Calculated properties

At the r2SCAN+D3(BJ) level, Zn₄TeSeCl₄ in C2/m (remark: doubtful: the cells may differ in a second way, such as a distortion that only some of them made, so their differences needn't come from the stated change) shows a mean distance to the nearest neighbour of 2.428 Å.
According to r2SCAN meta-GGA, CoRuVSi₃ in R3m ((0001) in-plane biaxial strain of +2%, no out-of-plane cell relaxation) has a mean distance to the nearest neighbour of 2.357 Å, a shortest distance from Si to its first shell of neighbours of 2.269 Å and a longest distance from Si to its first shell of neighbours of 2.787 Å.
At the HSE06 hybrid DFT level, MgCsRbBrCl₃ in I4mm ((001) in-plane biaxial strain of +3%, no out-of-plane cell relaxation) shows a mean distance to the nearest neighbour of 2.835 Å, a shortest distance from Mg to its first shell of neighbours of 2.440 Å and a longest distance from Mg to its first shell of neighbours of 2.671 Å.
At the HSE06 hybrid DFT level, TlK₂AsCl₆ in R3 ((112̄0) in-plane biaxial strain of +1.6%, no out-of-plane cell relaxation) shows a mean distance to the nearest neighbour of 2.688 Å, a shortest distance from As to its first shell of neighbours of 2.412 Å and a longest distance from As to its first shell of neighbours of 2.636 Å.
At the r2SCAN meta-GGA level, V₂ZrC₂ in Immm (keeping the TiV₂C₂ lattice) shows a mean distance to the nearest neighbour of 2.014 Å and a mean distance from the Zr site to its 4 nearest neighbours of 2.208 Å.
At the r2SCAN+rVV10 level, Sc₂GeSb₂Te₇ in P3̄m1 ((0001) in-plane biaxial strain of +2%, no out-of-plane cell relaxation) shows a mean distance to the nearest neighbour of 2.971 Å, a shortest distance from Te to its first shell of neighbours of 2.863 Å and a longest distance from Te to its first shell of neighbours of 3.175 Å.
At the r2SCAN+D3(BJ) level, 1T-hafnium diselenide in P3̄m1 (+2% uniaxial deformation along [0001], cell otherwise fixed) shows a mean distance to the nearest neighbour of 2.664 Å, a shortest distance from Se to its first shell of neighbours of 2.664 Å and a longest distance from Se to its first shell of neighbours of 2.664 Å.
According to r2SCAN meta-GGA, Al2S3 in I41md (remark: doubtful: two programs disagree under PBEsol) has a mean distance to the nearest neighbour of 2.231 Å, a lattice constant c of 10.58 Å and a mean distance from the Al site to its 4 nearest neighbours of 2.273 Å.